Simulation summary

We ran PBEsol on NaCl-type silver(I) iodide and found that its computed bandgap is 0.4 eV. In the lab, AgI (wurtzite, P63mc) shows a band gap of 2.8 eV (300 K).